{"compound": "OH-terminated amorphous SiO₂ (4.1 OH nm⁻²)", "system": "reaction O-H* + RuCpEt(CO)2 → O-Ru(C5H5)(CO)2* + C2H6 (RuCpEt(CO)2 = dicarbonyl(cyclopentadienyl)(ethyl)ruthenium) at a full inhibitor layer of (dimethylamino)trimethylsilane (bound by SiMe3(NMe2) + H* → SiC3H9* + C2H7N; 2.8 per nm²), 1.45 nm² cell, gas at 10 Pa", "method": "transition-state theory on rev-vdW-DF2//r2SCAN+rVV10", "remark": "not checked against measurements; from a constrained structure, not a true saddle; one patch of a glass that a learned potential made; the slab has a lower form; with estimated vibrations", "decadic logarithm of the rate coefficient in s⁻¹ for reaction out of the adsorbed state at 250 °C": -23.9}